LC-ωPBE-D3(BJ)/SMD//B3LYP-D4 with no outer waters predicts that the solution equilibrium [Ru(H2O)6]^3+ + C4H13N3 <=> [Ru(C4H13N3)(H2O)3]^3+ + 3 H2O with water as the solvent (ligand, in any protonation state: diethylenetriamine) (remark: the same calculation in ωB97M-V/SMD missed its lab check; the method's mean absolute error on like measurements is 8.8 log units) has a log10 of the binding constant at 25 °C of 46.9. r2SCAN-D4/SMD//B3LYP-D4 with no outer waters predicts that the substitution of NH3 for H2O in aqueous [Co(NH3)2(H2O)4]²⁺ to form [Co(NH3)3(H2O)3]²⁺ (remark: the same calculation in ωB97M-V/SMD missed its lab check; the method's mean absolute error on like measurements is 8.8 log units) has a log10 of the binding constant at 25 °C of 3.8. ωB97M-V/C-PCM//B3LYP-D4 with no outer waters gives the aqueous equilibrium [Cu(H2O)6]²⁺ + C6H4N3⁻ ⇌ [Cu(C6H4N3)(H2O)4]⁺ + 2 H2O (ligand, in any protonation state: benzotriazole) (remark: the same calculation in ωB97M-V/SMD missed its lab check) a log10 of the binding constant at 25 °C of 12.9. LC-ωPBE-D3(BJ)/SMD//B3LYP-D4 with no outer waters gives the solution-phase equilibrium HO2⁻ + [Bi(H2O2)(OH)(H2O)4]²⁺ ⇌ [Bi(HO2)2(H2O)4]⁺ + H2O (solvent: water) (ligand, in any protonation state: peroxide) (remark: the same calculation in ωB97M-V/SMD missed its lab check; the method's mean absolute error on like measurements is 8.8 log units) a log10 of the binding constant at 25 °C of 16.6. ωB97M-V/SMD//B3LYP-D4 with 12 explicit outer waters gives the substitution of CH5N for H2O in aqueous [Ni(H2O)6]²⁺ to form [Ni(CH5N)(H2O)5]²⁺ (ligand, in any protonation state: methylamine) (remark: this method missed its lab check; the method's mean absolute error on like measurements is 1.8 log units) a log10 of the binding constant at 25 °C of 5.0 and a standard Gibbs energy of reaction at 25 °C of -28.8 kJ/mol. ωB97M-V/SMD//B3LYP-D4 with 12 explicit outer waters gives the reaction [ScF4(H2O)2]⁻ + F⁻ ⇌ [ScF5(H2O)]²⁻ + H2O in aqueous solution (remark: this method missed its lab check; the method's mean absolute error on like measurements is 1.8 log units) a log10 of the binding constant at 25 °C of 2.6 and a standard Gibbs energy of reaction at 25 °C of -14.7 kJ/mol. r2SCAN-D4/SMD//B3LYP-D4 with 12 explicit outer waters predicts that F⁻ coordination to aqueous [TiF4(H2O)2] forming [TiF5(H2O)]⁻ with loss of H2O (remark: the same calculation in ωB97M-V/SMD missed its lab check; the method's mean absolute error on like measurements is 1.9 log units) has a log10 of the binding constant at 25 °C of 6.0. r2SCAN-D4/SMD//B3LYP-D4 with 12 explicit outer waters gives the solution-phase equilibrium C6H5O⁻ + [Zn(H2O)6]²⁺ ⇌ [Zn(C6H5O)(H2O)5]⁺ + H2O (solvent: water) (ligand, in any protonation state: phenolate) (remark: the same calculation in ωB97M-V/SMD missed its lab check; the method's mean absolute error on like measurements is 1.9 log units) a log10 of the binding constant at 25 °C of 2.5. PBE0-D3(BJ)/SMD//B3LYP-D4 with no outer waters predicts that the ligand substitution [Zn(H2O)6]²⁺ + S2O3²⁻ ⇄ [Zn(S2O3)(H2O)5]⁰ + H2O in aqueous medium (ligand, in any protonation state: thiosulfate) (remark: the same calculation in ωB97M-V/SMD missed its lab check; the method's mean absolute error on like measurements is 8.8 log units) has a log10 of the binding constant at 25 °C of 12.4. PBE0-D3(BJ)/SMD//B3LYP-D4 with no outer waters gives the complex formation step NH3 + [Ga(NH3)(H2O)5]³⁺ ⇌ [Ga(NH3)2(H2O)4]³⁺ + H2O in aqueous medium (remark: the same calculation in ωB97M-V/SMD missed its lab check; the method's mean absolute error on like measurements is 8.8 log units) a log10 of the binding constant at 25 °C of 8.4. r2SCAN-D4/SMD//B3LYP-D4 with no outer waters gives the substitution of NH3 for H2O in aqueous [Sr(H2O)9]²⁺ to form [Sr(NH3)(H2O)8]²⁺ (remark: the same calculation in ωB97M-V/SMD missed its lab check; the method's mean absolute error on like measurements is 8.8 log units) a log10 of the binding constant at 25 °C of -1.2. ωB97M-V/C-PCM//B3LYP-D4 with no outer waters gives the aqueous complexation of [Ni(H2O)6]²⁺ by C6H15NO3 yielding [Ni(C6H15NO3)(H2O)2]²⁺ + 4 H2O (ligand, in any protonation state: triethanolamine) (remark: the same calculation in ωB97M-V/SMD missed its lab check) a log10 of the binding constant at 25 °C of 12.0.